DFT results

Formula, Case, Functional, Remark, ΔIIR gained per cell (equal-height single line) [km/mol]
(101)-oriented alpha-cristobalite SiO₂ with 4.9 Q3 Si-OH surface sites per nm², "gain peak (mostly the O-H stretch of OH bonded to Hf and Si) in the infrared difference spectrum (after less before, reacting groups only, field normal to the surface, 20 cm-1 line width) of the step O-HfCl(OH)2* + H2O → O-Hf(OH)3* + HCl (earlier: HfCl4 binds at O-H and loses Cl as HCl, then H2O replaces the grafted group's Cl with OH, releasing HCl (twice)), in-plane cell area of 1.6 nm²", r2SCAN+rVV10, not checked against measurements; the product may have lower forms, 6.8
Si(001)-2×1 surface without adsorbates, "gain peak (mostly the Ge-H stretch of GeH2 bonded to Ge) in the infrared difference spectrum (after less before, reacting groups only, field normal to the surface, 20 cm-1 line width) of the step Ge2H6(g) → Ge2H5* + H* (at the two atoms of one dimer (bare Si and bare Ge)), in-plane cell area of 2.4 nm²", r2SCAN+rVV10, not checked against measurements; the product may have lower forms, 6.1
H-terminated Ge(100)-(2×1) (one H per dimer atom), "gain peak (mostly the antisymmetric C-H stretch of CH3 bonded to N; the higher in wavenumber of 2 such) in the infrared difference spectrum (after less before, reacting groups only, field normal to the surface, 20 cm-1 line width) of the step Ge-H* + SiMe3(NMe2) → Ge-NMe2* + SiHMe3, in-plane cell area of 1.3 nm²", r2SCAN+rVV10, not checked against measurements; the product may have lower forms, 2.8
"HfO₂(-111) (monoclinic, hydroxylated, terminal OH 2.3/nm², bridging OH 2.3/nm²)", "gain peak (mostly the O-H stretch of hydrogen-bonded OH bonded to two Hf; the higher in wavenumber of 2 such) in the infrared difference spectrum (after less before, reacting groups only, field normal to the surface, 20 cm-1 line width) of the step O-H* + O-Hf(OH)3* → (O)2Hf(OH)2* + H2O (earlier: HfCl4 binds at O-H and loses Cl as HCl, then H2O replaces the grafted group's Cl with OH, releasing HCl (three times)), in-plane cell area of 1.3 nm²", r2SCAN+rVV10, not checked against measurements; the product may have lower forms, 12
"Ir(111) with 0.25 ML of O in fcc hollows, (2×2)", "gain peak (mostly the twist of CH2 bonded to C and Ir) in the infrared difference spectrum (after less before, reacting groups only, field normal to the surface, 20 cm-1 line width) of the step Pt(MeCp)Me3 → C9H15Pt* + H* (Pt(MeCp)Me3 dissociates at a C-H bond of the ring's methyl), in-plane cell area of 1.0 nm²", r2SCAN+rVV10, not checked against measurements; the product may have lower forms, 1.0
amorphous InGaZnO₄ with a surface OH density of 6.9 nm⁻², "gain peak (mostly the O-H stretch of hydrogen-bonded OH bonded to Mo) in the infrared difference spectrum (after less before, reacting groups only, field normal to the surface, 20 cm-1 line width) of the step O-MoO2Cl* + H2O → O-MoO2(OH)* + HCl (earlier: MoO2Cl2 binds at O-H and loses Cl as HCl), in-plane cell area of 1.2 nm²", r2SCAN+rVV10, "not checked against measurements; one small patch, and a learned potential made the glass; the product may have lower forms", 78
bare Ru(0001), "gain peak (mostly the umbrella of CH3 bonded to Pt) in the infrared difference spectrum (after less before, reacting groups only, field normal to the surface, 20 cm-1 line width) of the step Pt(MeCp)Me3 → C9H15Pt* + H* (Pt(MeCp)Me3 dissociates at a C-H bond of the ring's methyl), 1.0 nm² cell", r2SCAN+rVV10, not checked against measurements; the product may have lower forms, 28